Computed values

rVV10 gives a neutral gallium antisite on the aluminum site (Ga_Al) in InGaAlAs₃ (P3m1) (24-atom supercell, referenced to the pure elements) (remark: doubtful: it includes the strain energy of another functional's geometry) a defect formation energy of 0.38 eV.